DFT results

Compound & System & Theory & Remark & Result \\
\hline
F/α-cristobalite SiO2(101) at a coverage of 4.9 nm⁻² & etch step (*O)3SiF + CF4(g) → (*O)2SiF2 + *OCF3 (CF4 breaking the Si-O back bond), simulation cell of 1.63 nm² & HSE06-D3(BJ)//r2SCAN+rVV10 & not checked against measurements & energy change on adsorption of the intact reactant (negative if bound) -0.14 eV; E_rxn (product minus isolated reactants) 0.64 eV \\
Si(110) with a monolayer of H (one on each outermost Si atom) & etch step (*Si)(*SiH)2Si(OH) + H2O(g) → (*SiH)2Si(OH)2 + *SiH (H2O breaking the Si-Si back bond), simulation cell of 1.25 nm² & r2SCAN+rVV10 & not checked against measurements & energy change on adsorption of the intact reactant (negative if bound) -0.40 eV; E_rxn (product minus isolated reactants) -0.53 eV \\
hydroxylated β-Ga2O3 substrate, (010) face, OH site density 5.8 nm^-2 (terminal) and 5.8 nm^-2 (bridging) & reaction O-H* + ZnMe2 → O-ZnMe* + CH4 (first ligand exchange), A = 1.37 nm² per surface cell & RPBE//r2SCAN+rVV10 & not checked against measurements & energy of adsorption before reaction, with negative values for bound states 0.26 eV; net reaction energy including product desorption, from separated reactants to separated products -1.32 eV; ΔE_rxn from the separated reactants to the adsorbed products, prior to desorption -1.17 eV; desorption energy of the gas-phase product -0.14 eV \\
GaN(0001) 2×2 (N adatoms, H-covered) & reaction B(C2H5)3(g) + H* → B(C2H5)2* + C2H6(g) (exchange with a surface group; the molecule's C atom bonds to the surface group's H atom, and the rest of the molecule stays on the surface) at a surface N adatom, A = 1.05 nm² per surface cell & rev-vdW-DF2//r2SCAN+rVV10 & not checked against measurements & energy of adsorption before reaction, with negative values for bound states -1.21 eV; net reaction energy including product desorption, from separated reactants to separated products -1.29 eV; ΔE_rxn from the separated reactants to the adsorbed products, prior to desorption -1.58 eV; desorption energy of the gas-phase product 0.29 eV \\
clean (110) facet of GaAs & etch step HF(g) → F (on 1 Ga) + H (on 1 As) (HF splitting its H-F bond, starting over Ga and As), simulation cell of 1.35 nm² & HSE06-D3(BJ)//r2SCAN+rVV10 & not checked against measurements & energy change on adsorption of the intact reactant (negative if bound) -0.49 eV; E_rxn (product minus isolated reactants) -0.55 eV; energy of the same dissociation (from the separated reactants to its lowest product found, which may be bonded otherwise than in the equation) -0.82 eV \\
bare anatase TiO2(001) & etch step *TiF + HF(g) → *TiF-F + H (on 1 OH) (HF splitting its H-F bond; once the site has reacted with 1 HF), surface area of 1.28 nm² per cell & RPBE//r2SCAN+rVV10 & not checked against measurements & energy of adsorption before the reaction step (negative if bound) -0.22 eV; energy change from the separated reactants to the product -0.18 eV \\
H-covered Si(001)-2×1, with one C atom just under the site & reaction Ge2H6(g) + H* → GeH3* + GeH4(g) (exchange with a surface group; the molecule's Ge atom gives one of its own H atoms to the leaving group, and takes the surface's) at a surface Si atom, 2.36 nm² cell & rev-vdW-DF2//r2SCAN+rVV10 & not checked against measurements & energy of adsorption before reaction, with negative values for bound states -0.33 eV; net reaction energy including product desorption, from separated reactants to separated products -0.12 eV; ΔE_rxn from the separated reactants to the adsorbed products, prior to desorption -0.27 eV; desorption energy of the gas-phase product 0.16 eV \\
clean Si0.75Ge0.25(001)-(2×1), coherently strained to the Si lattice constant (−1.0%) & reaction GeH4(g) → GeH3* + H* (dissociative adsorption) at the two atoms of one dimer (bare Ge and bare Ge), A = 2.36 nm² per surface cell & r2SCAN+rVV10 & not checked against measurements; one random arrangement of the alloy & energy of adsorption before reaction, with negative values for bound states -0.42 eV; energy change on going from the separated reactants to the product -1.72 eV \\
amorphous Al2O3 with 7.2 F per nm² & ligand transfer F* + AlCl(CH3)2 → Cl* + AlF(CH3)2, which hands Cl to a top Al atom (originally bonded to 2 O and 2 F), 1.11 nm² cell & ωB97M-V//r2SCAN+rVV10 & not checked against measurements; one patch of a glass that a learned potential made; the surface is metastable, as it has a lower form & energy of adsorption before the reaction step (negative if bound) -1.95 eV; reaction energy ΔE = E(separated products) − E(separated reactants) -0.01 eV; ΔE_rxn (separated reactants → adsorbed products, before desorption) -1.24 eV; desorption energy of the volatile product 1.23 eV \\
β-Si3N4(0001) with 6.0 NH2 and 6.0 NH per nm² & reaction N-H* + BCl3 → N-BCl2* + HCl (first ligand exchange), 1.50 nm² cell & ωB97M-V//r2SCAN+rVV10 with a CCSD(T) cluster correction & not checked against measurements & energy of adsorption before reaction, with negative values for bound states -1.73 eV; net reaction energy including product desorption, from separated reactants to separated products -0.84 eV; ΔE_rxn from the separated reactants to the adsorbed products, prior to desorption -0.83 eV; desorption energy of the gas-phase product -0.02 eV \\
bare AlN(10-10) & etch step *AlCl + HCl(g) → *AlCl-Cl + H (on 1 N) (HCl splitting its H-Cl bond; once the site has reacted with 1 HCl), 0.93 nm² cell & HSE06-D3(BJ)//r2SCAN+rVV10 & not checked against measurements & energy change on adsorption of the intact reactant (negative if bound) -0.96 eV \\
bare bixbyite In2O3(111) & reaction HfCl4 → HfCl3* + Cl* (dissociative adsorption), A = 1.78 nm² per surface cell & ωB97M-V//r2SCAN+rVV10 & not checked against measurements; other bonds change too & energy of adsorption before reaction, with negative values for bound states -2.93 eV; energy change on going from the separated reactants to the product -3.00 eV \\
clean Si(001)-(2×1) with one Sn substituted at the closest like top-layer site that is not bonded to the reaction site & reaction AsH3(g) → AsH2* + H* (dissociative adsorption) at the two atoms of one dimer (bare Si and bare Si), A = 2.36 nm² per surface cell & HSE06-D3(BJ)//r2SCAN+rVV10 & not checked against measurements; the adsorbed state is at another site & energy of adsorption before reaction, with negative values for bound states -1.19 eV \\
clean Si(001)-2×1, with one As atom in the nearest like top site that isn't bonded to the site & reaction SiH4(g) → SiH3* + H* (dissociative adsorption) at the two atoms of one dimer (bare Si and bare Si), 2.36 nm² cell & RPBE//r2SCAN+rVV10 & not checked against measurements & energy of adsorption before reaction, with negative values for bound states 0.16 eV; energy change on going from the separated reactants to the product -1.75 eV \\
bare Cu2O(111) & reaction SiMe3(NMe2) → SiMe3* + NMe2* (dissociative adsorption), 1.24 nm² cell & r2SCAN+rVV10 & not checked against measurements; the reference surface relaxed to a lower form & energy of adsorption before reaction, with negative values for bound states -1.68 eV; energy change on going from the separated reactants to the product -1.27 eV; reaction energy at the most stable site found, from separated reactants to product -1.51 eV \\
bare α-MoO3(010) & ligand transfer O* + TiF4 → O-TiF3* + F*, which hands F to a top Mo atom (originally bonded to 6 O), 1.29 nm² cell & HSE06-D3(BJ)//r2SCAN+rVV10 & not checked against measurements; the slab may be too thin & energy of adsorption before the reaction step (negative if bound) -0.41 eV; energy change from the separated reactants to the product 0.58 eV \\
amorphous AlOF & ligand transfer F* + TiCl4 → Cl* + TiFCl3, which hands Cl to a top Al atom (originally bonded to 4 F and 2 O), 1.39 nm² cell & RPBE//r2SCAN+rVV10 & not checked against measurements; one site of one small amorphous model; the starting site has a lower form & energy of adsorption before the reaction step (negative if bound) -0.09 eV; ΔE_rxn (separated reactants → adsorbed products, before desorption) 1.07 eV; reaction energy from the separated reactants to the separated products, in the surface's lowest form found 0.18 eV \\
Si0.5Ge0.5(100)-(2×1), with one Cl on each dimer atom & etch step (*Si)2(*SiCl)GeCl + Cl2(g) → (*Si)2GeCl2 + *SiCl2 (Cl2 breaking the Ge-Si dimer bond), Ge site with initial d(Ge–Cl) = 2.16 Å and d(Ge–Si) = 2.40, 2.41, 2.46 Å, 1.22 nm² supercell & HSE06-D3(BJ)//r2SCAN+rVV10 & not checked against measurements; one random arrangement of the alloy & energy of adsorption before the reaction step (negative if bound) -0.20 eV; energy change from the separated reactants to the product -1.52 eV; reaction energy from the separated reactants to the product, at the best site found -1.59 eV \\
hydroxylated monoclinic-phase HfO2 (001), bridging OH site density 7.6 per nm² & reaction O-Hf(NEtMe)3* + H2O → O-Hf(NEtMe)2(OH)* + HNEtMe (co-reactant's ligand exchange; following O-H* + Hf(NEtMe)4 → O-Hf(NEtMe)3* + HNEtMe; the grafted Hf is bonded to two O and one OH of the surface), A = 1.06 nm² per surface cell & rev-vdW-DF2//r2SCAN+rVV10 & not checked against measurements & energy of adsorption before reaction, with negative values for bound states -0.85 eV; net reaction energy including product desorption, from separated reactants to separated products -0.42 eV; overall reaction energy at the best site found, separated reactants to separated products -1.20 eV; ΔE_rxn from the separated reactants to the adsorbed products, prior to desorption -0.94 eV; desorption energy of the gas-phase product 0.52 eV \\
(2×1) Ge(100) with one chlorine atom chemisorbed on each atom of the surface dimers & etch step (*Ge)2(*GeCl)GeCl + H2O(g) → (*Ge)2GeCl(OH) + *GeHCl (H2O breaking the Ge-Ge dimer bond), simulation cell of 1.28 nm² & rev-vdW-DF2//r2SCAN+rVV10 & not checked against measurements & energy change on adsorption of the intact reactant (negative if bound) -0.36 eV; E_rxn (product minus isolated reactants) 0.62 eV; reaction energy from separated reactants to product at the most favorable site found 0.51 eV \\